Cu (Fm-3m, No. 225), crystal surface cut parallel to the (7 7 -1) plane, miscut from (110), without reconstruction by r2SCAN+rVV10 on rescaled PBEsol geometries (remark: not checked against measurements) -> electron work function 4.50 eV